Simulation summary

O hopping along CH2(for O)-Si⁴⁺-SiH2(for O) at a Si(001)/SiO2 interface, model B (around 30: Si-O-Si 153° and 157°) at -1.5% strain by hybrid DFT (HSE06) => reaction energy of the hop -1.87 eV, hopping barrier 3.59 eV